{"compound": "a-In–Ga–Zn–O with cation ratio In:Ga:Zn = 1:2:1", "system": "Zn atom (bonded to 4 O; 3.40 Å from the defect) at an O vacancy (charge +2; the missing O was bonded to 3 Ga; nearest metals Ga at 2.5 Å, Ga at 2.7 Å, Ga at 3.3 Å, Zn at 3.3 Å and Zn at 3.4 Å)", "method": "r2SCAN", "remark": "not checked against measurements; a learned potential made the glass; includes a lasting rearrangement of the glass; without the cell's charged background, about 0.2 eV higher per unit of positive charge; with the core hole its sign may differ", "initial-state zinc 1s core-electron binding energy minus its mean value in the film without defects [eV]": 0.58, "Zn 1s BE shift (initial state only, same atom, defective minus pristine) [eV]": 0.42}
{"compound": "clean Si(001)-(2×1) surface", "system": "reaction GeH4(g) → GeH3* + H* (dissociative adsorption; GeH3 goes to the P atom and H to the Si atom) at the two atoms of one dimer (bare Si and bare P), lateral cell area of 2.36 nm²", "method": "r²SCAN+rVV10", "Ge-P internuclear distance across the new bond in the optimized product structure [angstrom]": 2.33, "H-Si internuclear distance across the new bond in the optimized product structure [angstrom]": 1.49}
{"compound": "isolated neutral Ca–Ge diatomic system", "system": "lowest state found, E(AB) − E(A) − E(B)", "method": "scalar-relativistic PBE0", "remark": "not checked against measurements", "interatomic potential energy U(r) at r = 0.5 Å [eV]": 1178.3, "interatomic potential energy U(r) at r = 0.6 Å [eV]": 638.6, "interatomic potential energy U(r) at r = 0.7 Å [eV]": 379.6, "interatomic potential energy U(r) at r = 0.8 Å [eV]": 242.3, "interatomic potential energy U(r) at r = 0.9 Å [eV]": 160.5, "interatomic potential energy U(r) at r = 1 Å [eV]": 106.0}
{"compound": "isolated neutral P–Se diatomic system", "system": "lowest state found, E(AB) − E(A) − E(B)", "method": "scalar-relativistic Hartree-Fock", "remark": "not checked against measurements", "interatomic potential energy U(r) at r = 1.8 Å [eV]": -0.223, "interatomic potential energy U(r) at r = 2 Å [eV]": -1.269}
{"compound": "oxygen interstitial defect in amorphous In-Ga-Zn oxide of metal composition In:Ga:Zn = 1:4:1", "system": "site that at defect charge 0 hosts a peroxo group, with two O–Ga bonds of 1.95 and 2.09 Å from one O and two of 1.92 and 1.96 Å from the other", "method": "HSE06 (relaxed in HSE06)", "remark": "a learned potential made the glass; not checked against measurements, and a related check on crystals missed; one site in one model", "(0/1−) acceptor level below the conduction band [eV]": 1.34, "(1−/2−) double acceptor level below the conduction band [eV]": 1.68, "(0/2−) transition level above the valence band [eV]": 1.30, "(0/1−) acceptor level above the valence band [eV]": 1.47, "(1−/2−) double acceptor level above the valence band [eV]": 1.13}
{"compound": "the gas-phase dissociative electron attachment e⁻ + AlH(OMe) → Al(OMe) + H⁻", "method": "B2GP-PLYP-D3(BJ)//ωB97X-D3(BJ)", "remark": "not checked against measurements", "thermochemical threshold E_th(0 K) [eV]": 0.90}
{"compound": "bare Co(0001) slab", "system": "reaction MoO2Cl2 → MoOCl2* + O* at a full inhibitor layer of acetylacetone (enol) (bound by Hacac → C5H7O2* + ½ H2; 2.7 per nm²), less one molecule per cell,, slab cell with a surface area of 1.47 nm²", "method": "rev-vdW-DF2//r²SCAN+rVV10", "remark": "not checked against measurements; from a constrained structure, not a true saddle", "transition-state energy referenced to the reactants at infinite separation [eV]": -1.51, "barrier height measured from the adsorbed state [eV]": 0.53, "ΔE_TS, inhibited minus uninhibited surface, each at its best site [eV]": -0.04}
{"compound": "decomposition of surface-bound Rh(cyclo-CCHCHCHCH)(C2H4)2 to adsorbed Rh(C2H4)2 and adsorbed cyclo-CCHCHCHCH on rhodium (211)", "method": "r²SCAN+rVV10//rev-vdW-DF2", "remark": "the same calculation in rev-vdW-DF2 missed its lab check; no saddle, and the path may rise further; the slab's lower magnetic state isn't used", "barrier along the proposed path, relative to the adsorbed reactant [eV]": 0.87}
{"compound": "polar Pca2₁ phase of Hf0.5Zr0.5O2 with 6.25 cat.% Y and compensating vacancies on 1.56% of O sites", "system": "film orientation (001), 0% biaxial strain, Hf15Zr15Y2O63 simulation cell, one quasi-random structure", "method": "HSE06 on r²SCAN+rVV10 geometries", "remark": "not checked against measurements", "calculated bandgap (counting any defect levels) [eV]": 4.90}
{"compound": "lone Bi atom on a free-standing graphene membrane with a divacancy, 4 of its perimeter carbon atoms being replaced by O", "method": "HSE06+rVV10 on r²SCAN+rVV10 geometries", "remark": "not checked against measurements; assumes that the spin changes freely", "out-of-plane migration barrier through the layer from the landing site [eV]": 2.33}
{"compound": "the reactant complex of the gas-phase abstraction Ru(CH3)Cp(CO)2 + H → Ru(CH2)Cp(CO)2 + H2", "system": "doublet", "method": "ωB97X-D3(BJ)", "S_rel (298 K, 1 bar, separated reactants as zero) [J/(mol K)]": -65.1, "net charge of the first reactant fragment from Hirshfeld population analysis [e]": -0.01, "α minus β electron population on the first reactant's atoms": 0.02}
{"compound": "hydroxylated α-cristobalite SiO2(101) with 4.9 single silanols per nm²", "system": "etch step (*NH)(*O)2SiF + HF(g) + H2O(g) → (*O)2SiF2···*NH2 + H2O(g) (HF adding across the Si-N back bond, with H2O as the proton's relay; NH in place of one of the site's O neighbours), A = 1.63 nm² per surface cell", "method": "r²SCAN+rVV10", "remark": "this method missed its lab check on barriers", "barrier height measured from the adsorbed state [eV]": 0.88, "energy of the TS referenced to the separated reactants [eV]": -0.41, "reverse activation barrier relative to the adsorbed products [eV]": 0.73}
{"compound": "the reaction cyclo[C(CH)CHCHCHCH]* → cyclo[C(C)CHCHCHCH]* + H* on Ir(111)", "method": "rev-vdW-DF2", "d(C–H) at the transition state for the bond being cleaved [angstrom]": 1.49, "abs(ν_imag) at the TS, rigid slab [cm^-1]": 860, "net Bader charge of the adsorbate at the transition state [e]": -0.39, "ZPE difference between transition state and initial state [eV]": -0.15}
{"compound": "copper (Cu)", "space_group": "Fm-3m", "system": "substitutional-interstitial Si-B pair (Si on the Cu site), 108-atom host supercell, defects separated by 1.97 Å, no host atom adjacent to both, 5 copper atoms next to the boron", "method": "PBEsol on rescaled r²SCAN geometries", "remark": "not checked against measurements; the lone B has another site of nearly the same energy", "E_b (positive if bound) [eV]": -0.129}
{"compound": "gaseous MoCpMe(CO)⁺", "system": "doublet, cation of: carbonyl(cyclopentadienyl)(methyl)molybdenum", "method": "ωB97X-D3(BJ)", "length of the shortest bond between central Mo and ligand C [angstrom]": 1.998, "longest Mo–C distance from the central atom to a ligand [angstrom]": 2.320, "C-Mo-C bond angle [°]": 79, "smallest angle at Mo between C and a Cp ring centroid [°]": 107, "largest C–Mo–Cp(centroid) angle [°]": 175}
{"compound": "surface reaction NH2(ads) + O(ads) → NH(ads) + OH(ads) on Mo/N-terminated β-Mo2N(001)", "method": "harmonic transition-state theory on RPBE//rev-vdW-DF2", "log10 of the site-normalized forward rate constant in s⁻¹ at unit coverages, 200 °C": 3.7, "log10 of the site-normalized forward rate constant in s⁻¹ at unit coverages, 300 °C": 5.3, "log10 of the site-normalized forward rate constant in s⁻¹ at unit coverages, 400 °C": 6.5, "log10(k_rev/s⁻¹) at 300 °C, per site at unit coverages": 6.0}